Within r2SCAN+rVV10, I41md NbP(001) on I4/mmm CaO2(001) is found to have a minimum distance across the interface d<sub>min</sub> of 1.97 Å and an interface dipole potential step ΔV of -1.30 eV. Within r2SCAN+rVV10, the hexagonal MoS<sub>2</sub> (0001)/PbS (111) interface is found to have an ideal work of separation (W<sub>sep</sub>) of 0.260 J/m2, a minimum distance across the interface d<sub>min</sub> of 3.29 Å and an interface dipole potential step ΔV of 0.549 eV. Within r2SCAN+rVV10 with HSE06 band edges, InI (001) grown on rhombohedral Al<sub>2</sub>O<sub>3</sub> (01-12) is found to have a valence band discontinuity ΔE<sub>v</sub> (positive if higher in InI) of 3.29 eV and a conduction band discontinuity ΔE<sub>c</sub> (positive if higher in InI) of -3.49 eV. Within r2SCAN+rVV10, P-3m1 ZrS2(0001) on Fm-3m K2O(110) is found to have an ideal work of separation (W<sub>sep</sub>) of 0.624 J/m2, a minimum distance across the interface d<sub>min</sub> of 3.09 Å and an interface dipole potential step ΔV of 2.94 eV. Within r2SCAN+rVV10 with HSE06 band edges, P-4m2 AlInP2(100) [zincblende (110)] on I4/mmm Cs2HgO2(101), fit 4 is found to have a valence band discontinuity ΔE<sub>v</sub> (positive if higher in AlInP<sub>2</sub>) of 0.0966 eV and a conduction band discontinuity ΔE<sub>c</sub> (positive if higher in AlInP<sub>2</sub>) of -1.12 eV. Fm-3m K2PtCl6(110) on F-43m GaAs(110) was studied in r2SCAN+rVV10 with HSE06 band edges, where its valence band discontinuity ΔE<sub>v</sub> (positive if higher in K<sub>2</sub>PtCl<sub>6</sub>) equals -1.89 eV and its conduction band discontinuity ΔE<sub>c</sub> (positive if higher in K<sub>2</sub>PtCl<sub>6</sub>) equals -0.269 eV. Within r2SCAN+rVV10, W(110) on N-ended Ta2N(−12−11) (ε-Fe2N structure) is found to have a separation work of 4.46 J/m2, a W<sub>adh</sub> (upper limit 2 × metal surface energy) of 4.46 J/m2, a Young–Dupré contact angle of 81.9 ° and an equilibrium interfacial distance d<sub>0</sub> of 1.34 Å. the Ga<sub>0.875</sub>In<sub>0.125</sub>As/In<sub>0.8125</sub>Al<sub>0.125</sub>Ga<sub>0.0625</sub>P heterojunction, pseudomorphic on InP(001) was studied in HSE06 + spin-orbit coupling, where its conduction band discontinuity ΔE<sub>c</sub> (positive if higher in In<sub>0.8125</sub>Al<sub>0.125</sub>Ga<sub>0.0625</sub>P) equals 0.357 eV, its valence band discontinuity ΔE<sub>v</sub> (positive if higher in Ga0.875In0.125As) equals 0.584 eV, its theoretical E<sub>g</sub>(Ga0.875In0.125As) equals 0.616 eV and its theoretical E<sub>g</sub>(In<sub>0.8125</sub>Al<sub>0.125</sub>Ga<sub>0.0625</sub>P) equals 1.56 eV. P-3m1 HfTe2(0001) on P6/mmm LaZn5(0001) was studied in r2SCAN+rVV10, where its ideal work of separation (W<sub>sep</sub>) equals 0.750 J/m2, its minimum distance across the interface d<sub>min</sub> equals 2.80 Å and its contact potential difference V<sub>CPD</sub> equals 1.20 eV. Pmmn Cu3Sn(001) on I41/amd ThCl4(101) was studied in r2SCAN+rVV10 with HSE06 band edges (remark: this method failed a lab check: a barrier's change between two metals on one substrate), where its n-type SBH equals 1.70 eV and its p-type SBH equals 3.38 eV. Within r2SCAN+rVV10 with HSE06 band edges, Mg<sub>3</sub>P<sub>2</sub> (110) contacted by ZrTe<sub>2</sub> (0001) (remark: this method failed a lab check: a barrier's change between two metals on one substrate) is found to have an n-type SBH of 1.32 eV and a p-type SBH of 0.911 eV. CuPN<sub>2</sub> (100) contacted by Cd (0001) was studied in r2SCAN+rVV10 with HSE06 band edges (remark: this method failed a lab check: a barrier's change between two metals on one substrate), where its n-type SBH equals 2.12 eV and its p-type SBH equals 1.17 eV. Within r2SCAN+rVV10, the Hf (10-10)/InBi (001) interface is found to have an ideal work of separation (W<sub>sep</sub>) of 2.00 J/m2, a minimum distance across the interface d<sub>min</sub> of 2.89 Å and a contact potential difference V<sub>CPD</sub> of -0.504 eV. Within r2SCAN+rVV10, P-3c1 Mg4Ta2O9(0001) on P63/mmc MoSe2(0001) is found to have an ideal work of separation (W<sub>sep</sub>) of 0.430 J/m2, a minimum distance across the interface d<sub>min</sub> of 2.82 Å and an interface dipole potential step ΔV of -0.0201 eV. Within r2SCAN+rVV10, the Ti<sub>3</sub>AlC (100)/VN (100) interface is found to have an ideal work of separation (W<sub>sep</sub>) of 4.65 J/m2, a minimum distance across the interface d<sub>min</sub> of 2.01 Å and a contact potential difference V<sub>CPD</sub> of 0.563 eV. rock-salt niobium carbide in Fm-3m, no. 225 was studied in DFT-r2SCAN, where its work of adhesion to GaN(10−10) (r2SCAN) equals 1.10 J/m2, its r2SCAN interfacial energy with GaN(10−10) equals 2.32 J/m2 and its r2SCAN adhesion-to-cohesion ratio on the (10−10) surface of GaN equals 0.35.